C on N's site next to O on N's site in wurtzite AlN in P63mc (charge -1, spin 1/2, about Cs symmetry, nucleus: N with 4 Al at 1.87 to 1.90 Å, 1.9 Å from the atom with the most spin, mean of 2 alike) was studied in DFT-HSE06 (remark: this charge is never the stable one; the sign means little, as η is near 1), where its ¹⁴N nuclear quadrupole coupling constant equals -0.16 MHz and its EFG asymmetry (V$_{xx}$ − V$_{yy}$)/V$_{zz}$ equals 0.95.
The fluorine–indium complex ($\mathrm{F_{i}}$–$\mathrm{In_{Ga}}$) in gallium mononitride (charge 0, spin 1/2, about C1 symmetry, nucleus: N with 3 Ga at 1.90 to 1.99 Å and 1 F at 2.19 Å, with the most spin) was studied in r²SCAN on HSE06 geometries (remark: this charge is never the stable one), where its ¹⁴N nuclear quadrupole coupling constant equals 3.99 MHz and its atomic spin population (Voronoi partitioning) equals 0.826 electrons.